Calculated properties

surface reaction AlH3_ads → AlH2_ads + H_ads on single-crystal Ru(0001); RPBE//rev-vdW-DF2 (remark: this method puts whole depositions too far uphill); reaction energy (each species adsorbed separately) 0.00 eV
gaseous MoCp2F2⁻, quartet, rearranged, anion of: bis(cyclopentadienyl)difluoromolybdenum; ωB97X-D3(BJ); Hirshfeld charge on the Mo atom 0.59 e; Hirshfeld charge on each F atom -0.38 e; Hirshfeld spin population on the Mo atom 2.34; Hirshfeld spin population on each F atom 0.12
isolated system of one neutral potassium atom and one neutral gallium atom, lowest state found, referenced to the free atoms; scalar-relativistic PBE0 (remark: not checked against measurements); interaction energy (1.1 Å apart) 64.66 eV; interaction energy (1.2 Å apart) 43.80 eV; interaction energy (1.3 Å apart) 29.90 eV; interaction energy (1.4 Å apart) 20.66 eV; interaction energy (1.5 Å apart) 14.47 eV; interaction energy (1.6 Å apart) 10.27 eV
H interstitial in amorphous In-Ga-Zn-O (In:Ga:Zn = 1:3:2), realization no. 4 of the 168-atom cell, electron chemical potential at the CBM, atomic reference ½H2; DFT-r2SCAN (remark: a learned potential made the glass; the activation energy is too high, to judge by measurements); lowest formation energy plus long-range migration barrier (charge +1) 0.39 eV
gaseous Se(tBu)Cl, name: (tert-butyl)chloroselenium; ωB97M-V//ωB97X-D3(BJ); Se 4p share of the orbital emptied by vertical ionization 81 %; Cl 3p share of the orbital emptied by vertical ionization 15 %; root-mean-square radius of the orbital emptied by vertical ionization 1.6 Å
Si(111), with one H on each top Si atom, etch step (*Si)SiF3 → *SiF + SiF2(g) (SiF2 leaving; once the site has reacted with 2 HF), 1.15 nm² cell; HSE06-D3(BJ)//r²SCAN+rVV10 (remark: not checked against measurements); reaction energy (to the adsorbed products, before desorption) 1.71 eV
gaseous [InI3]2, name: indium triiodide dimer; r²SCAN-D4//ωB97X-D3(BJ) (remark: not checked against measurements); vertical ionization energy 8.45 eV; adiabatic ionization energy (the cation is rearranged) 8.29 eV; adiabatic electron affinity 2.85 eV
monoclinic HfO2 (space group P21/c), Cd on Hf's site, net spin 2 μB at charge +2 and 1 μB at charge +1; DD-r²SCAN (remark: the same atoms are lower as another defect; the host also self-traps holes; such values missed their lab check); vertical photoionization energy (hole release from charge +2) 1.98 eV
the (0001) surface of wurtzite (P63mc) AlN, with water at a chemical potential of -1.5 eV from a free molecule's energy at 0 K, lowest termination found, mean of both sides, with OH⁻ added on the polarization's positive face and H⁺ added on its negative one; r²SCAN+rVV10 (remark: this method missed its lab check); surface energy 1.06 J/m²
zincblende GeSi, point defect Cd_{Si}; DD-RSH-CAM (remark: a charge may not be stable); highest stable charge 1 e; lowest stable charge -2 e
the reaction CH2CCH* + O* → CH2CC* + OH* on Ir(211); RPBE//rev-vdW-DF2 (remark: not checked against measurements); reaction energy (each species adsorbed separately) -0.18 eV
chlorine substituting for oxygen in amorphous indium gallium zinc oxide (In:Ga:Zn = 3:1:1), O site originally coordinated by three Zn (1.96, 2.06, 2.14 Å) and one In (2.08 Å), E_F at the CBM, relative to ½Cl2 and ½O2; DD-PBE0 (remark: a learned potential made the glass; not checked against measurements; one site in one model; the ion has left its site, so it's more like an interstitial near a neutral vacancy); formation energy (charge -1) 2.41 eV
(101) surface of α-cristobalite SiO2 with 4.9 NH2 groups per nm², band of the umbrella of CH3 bonded to N (3 modes per cell) at the reacting site after the step N-H* + Hf(NEtMe)4 → N-Hf(NEtMe)3* + HNEtMe, cell covering 1.6 square nanometres; DFT-PBEsol (remark: not checked against measurements; one of several forms of this termination; the product may have lower forms; rough, from few k-points); infrared intensity (per cell, summed over both in-plane directions) 15 km/mol
a Si dangling bond (backed by three O) near the interface of SiO2 on Si0.5Ge0.5(001) strained to Si, 3.6 Å into the amorphous SiO2 from interface 2, total charge 0, reaction: Si• + HCl → Si-Cl + H; r²SCAN+rVV10 (remark: one path at one site in one model; an end point may not be fully relaxed; not checked against measurements); forward barrier 0.37 eV; reverse barrier 0.74 eV; reaction energy (final less initial state) -0.37 eV
clean amorphous InGaZnO4, surface Zn atom (bonded to 4 O; 1.6 Å below the adsorbate-free surface's top heavy atom) beside intact adsorbed SiH(NMe2)3, coverage = 0.86/nm2; r²SCAN+rVV10 (remark: one small patch, and a learned potential made the glass; at best metastable, as a reacted form is lower; a bond of the surface opens); shortest bond length Zn-O 1.94 Å; longest bond length Zn-O 2.06 Å
isolated system of one neutral neon atom and one neutral titanium atom, lowest state found, referenced to the free atoms; scalar-relativistic MP2 (remark: not checked against measurements); interaction energy (2.6 Å apart) 0.278 eV; interaction energy (2.8 Å apart) 0.185 eV
an O vacancy with added 2 F near the interface of amorphous Al2O3 on amorphous InGaZnO4, 0.4 Å into the amorphous Al2O3 from interface 2; DFT-HSE06 (remark: one site in one model); net spin moment (charge state 0) 0.00 μB
oxygen-deficient tetragonal Hf0.5Zr0.5O2 (P42/nmc), 3.12% of O sites vacant with no charge compensation, polar-phase (111) in-plane lattice, ε_∥ = -2%, this phase in its lowest-energy epitaxial orientation, single quasirandom Hf16Zr16O62 supercell; DFT-r2SCAN (remark: not checked against measurements; the tetragonal cell is distorted, and is tetragonal only on average); mean optical permittivity 5.20
(Zn, Si)-codoped w-Al0.75Sc0.25N with Zn on 8.33% and Si on 8.33% of cation sites, stress-free, Al28Sc12Si4Zn4N48 SQS supercell, one configuration, monodomain; DFT (LDA) (remark: not checked against measurements); elastic constant C11 319 GPa; elastic constant C12 154 GPa; elastic constant C13 134 GPa; elastic constant C33 240 GPa; elastic constant C44 96 GPa
Na atom dissolved interstitially in amorphous TiSi2O6, net charge +1, Fermi energy at midgap, cell average over ground-state sites; PBEsol on r²SCAN geometries (remark: not checked against measurements; a learned potential made the glass); solution energy (against bulk Na) -2.79 eV; solution energy (against a free Na atom) -3.94 eV
sapphire (Al2O3), point defect S_{O}, M_tot = 1 μ_B at q = +5, M_tot = 0 μ_B at q = +4; DFT-HSE06 (remark: it has rearranged away from the named sites; an unsure charge correction; such values missed their lab check); emission width at 0 K (electron capture at charge +5) 0.63 eV
H atom loss from gas-phase IrHCl2⁻ to give IrCl2⁻; ωB97M-V//ωB97X-D3(BJ) (remark: not checked against measurements); dissociation energy at 0 K 2.57 eV
beta-Si3N4, P_{Si}–V_{N} pair, charge -1, spin 1/2, on the N site with 3 Si at a mean 1.74 Å, about C1 symmetry, nucleus: Si with 3 N at 1.78 to 1.83 Å, 2.82 Å from the atom with the most spin; r²SCAN on HSE06 geometries (remark: this charge is never the stable one; the isotropic part lacks core polarization); isotropic ²⁹Si hyperfine coupling a -409 MHz; axial ²⁹Si hyperfine coupling b (A∥ = a + 2b) -20.6 MHz
amorphous multicomponent oxide with In, Ga and Zn cations in a mole ratio of 1:1:2, O atom (bonded to 2 In and 2 Zn; 2.88 Å from the defect) at interstitial H (charge +1; as a hydroxyl; nearest metals Zn at 2.4 Å, Zn at 2.6 Å, Zn at 2.9 Å, In at 2.9 Å and In at 3.4 Å); LAK on r²SCAN geometries (remark: such values missed their lab check; a learned potential made the glass; the sign means little, as η is near 1); quadrupole coupling C_Q of ¹⁷O -1.67 MHz
SbCl2(NCO) → SbCl2 + NCO (gas phase); B2GP-PLYP-D3(BJ)//ωB97X-D3(BJ) (remark: not checked against measurements); bond dissociation energy at 0 K 3.47 eV
perovskite SrTiO3 with 1 Zr for Ti in 4 formula units, (001) film at 0% biaxial strain, space group P1, pseudocubic axes a ≤ b, single domain at 0 K and fixed strain; DFT-PBEsol (remark: the same calculation in r2SCAN+rVV10 missed its lab check; for one orientation of the dopants; the cell is polar, so this may be a frozen ferroelectric's response; r2SCAN+rVV10 missed a lab check of how strain shifts anatase's soft mode; omits the quantum motion that keeps real SrTiO3 non-polar); polarization induced by 1 MV/cm (normal to the film, in the softer sense) 4.91 μC/cm²; energy density stored at 1 MV/cm (normal to the film, in the softer sense) 2.57 J/cm³
4H-SiC, B_{C}–H_{i} pair, 4H polytype, charge -1, spin 1/2, on the quasi-cubic site of C, about Cs symmetry, nucleus: C with 4 Si at 1.87 to 1.88 Å, 3.45 Å from the atom with the most spin; DD-PBE0 on HSE06 geometries (remark: this charge is never the stable one); isotropic ¹³C hyperfine coupling a 44.3 MHz; axial ¹³C hyperfine coupling b (A∥ = a + 2b) 1.64 MHz; net spin on the atom (in its Voronoi cell) 0.024 electrons
aqueous conversion of [Zr(C2H4NO2)2(OH)2(H2O)2] (dodecahedral, singlet, ligand bound by 2 amine N and 2 carboxyl O) to [Zr(C2H4NO2)(C2H5NO2)(OH)3(H2O)] (octahedral, singlet, ligand bound by 2 carboxyl O, protonated at amine N), balanced by liquid water; ligand, in any protonation state: glycinate; ωB97M-V/SMD//B3LYP-D4 with 12 explicit outer waters and a learned potential's vibrations (remark: not checked against measurements; unsure by about 10 kJ/mol); standard Gibbs energy change at 25 °C 29.0 kJ/mol
gas-phase dissociative ionization e⁻ + AsMe2(SMe) → AsMe2 + SMe⁺ + 2 e⁻; B2GP-PLYP-D3(BJ)//ωB97X-D3(BJ) (remark: not checked against measurements); thermochemical threshold energy at 0 K 11.72 eV
gas-phase reaction Y(MeCp)3 → Y(MeCp)2 + MeCp; a collision-limit estimate on PBE0-D3(BJ) (remark: not checked against measurements); log10 of an upper bound on the high-pressure rate constant in s⁻¹ (200 °C) -20.5; log10 of an upper bound on the high-pressure rate constant in s⁻¹ (300 °C) -13.2; log10 of an upper bound on the high-pressure rate constant in s⁻¹ (400 °C) -8.2
elementary step *Ti(NH) → *TiN + *H over N/Ti-terminated TiN(100); RPBE//rev-vdW-DF2 (remark: this method puts whole depositions too far uphill); reaction energy (each species adsorbed separately) 0.54 eV
AlSc (space group Pm-3m, no. 221), F bound to the Al vacancy, F coordinated by 1 Al and 4 Sc; RPBE on rescaled r²SCAN geometries (remark: not checked against measurements); binding energy of interstitial F to the vacancy (positive if they attract, without zero-point energy) 1.24 eV; binding energy of interstitial F to the vacancy (positive if they attract, with zero-point energy from r2SCAN) 1.23 eV